DFT results

- HF/TiN(111) (Ti-terminated, clean), molecularly adsorbed at 1.08 per nm²: vdW-DF2 (remark: at best metastable, as a reacted form is lower in r2SCAN+rVV10) shortest bond from adsorbate F to surface Ti 2.27 Å